Sn2P2Se6 [P21/c], on the r2SCAN+rVV10 structure by LC-ωPBE -> calculated least direct gap 6.05 eV; vs observed: band gap = 1.73 eV (single crystal)
orthorhombic NdFeO₃, based on the r²SCAN + U crystal structure by B3LYP (remark: 4f levels left out) -> calculated least direct gap 3.55 eV; vs observed: optical gap = 2.06 eV (orthorhombic)
Mo3 Ni2 O8 [P6₃mc] by rev-vdW-DF2 -> calculated least direct gap 0.33 eV
orthorhombic Ag₂SO₄ by DFT-r2SCAN -> calculated least direct gap 1.97 eV